{"formula": "monolayer InSe supported on Sb (01-12)", "xc": "r2SCAN+rVV10 with HSE06 band edges", "remark": "this method failed a lab check: a barrier's change between two contacts, against spectra", "Ec − EF at the interface [eV]": 0.298, "EF − Ev at the interface [eV]": 2.11}
{"formula": "film of orthorhombic PtGe (101) on TiSi2 (001) [Cmcm]", "xc": "r2SCAN+rVV10", "work per unit area to separate the interface into two free surfaces [J m-2]": 2.90, "closest atomic contact across the interface [Å]": 2.31, "contact potential difference Φ(PtGe) − Φ(TiSi2) [eV]": 0.405}
{"formula": "In0.125Ga0.875As0.6875Sb0.3125/AlxGa1−xAs (x = 0.9375), strained to GaAs (001)", "xc": "HSE06 + spin-orbit coupling", "Ec(Al0.9375Ga0.0625As) - Ec(In0.125Ga0.875As0.6875Sb0.3125) [eV]": 0.149, "Ev(In0.125Ga0.875As0.6875Sb0.3125) - Ev(Al0.9375Ga0.0625As) [eV]": 1.07, "calculated Eg(In0.125Ga0.875As0.6875Sb0.3125) [eV]": 0.745, "calculated Eg(Al0.9375Ga0.0625As) [eV]": 1.97}
{"formula": "orthorhombic LiB3O5 (100)/tetragonal CuGaS2 (110) interface", "xc": "r2SCAN+rVV10 with HSE06 band edges", "Ev(LiB3O5) - Ev(CuGaS2) [eV]": -4.16, "Ec(LiB3O5) - Ec(CuGaS2) [eV]": 2.07}